OFR2 predicts that Al4NAsSb2 in P3m1 has a N(E) within ~0.2 eV of EF of 0.146 states/eV per atom.